Simulation summary

melilite-type MgBa2Ge2O7, Vac_O defect, site 4e at 0.36 0.86 0.73, in the growth that favours it most / r2SCAN with HSE06 band edges (remark: further charges may be stable) / formation energy (charge +1, Fermi level at VBM): -1.68 eV / formation energy (charge 0, Fermi level at VBM): 0.55 eV
BaGe2As2 in P42mc, #105, O_As defect, in the growth that favours it most / r2SCAN+rVV10 with HSE06 band edges / formation energy (charge +1, Fermi level at VBM): 1.54 eV / formation energy (charge 0, Fermi level at VBM): 2.21 eV / formation energy (charge -1, Fermi level at VBM): 2.40 eV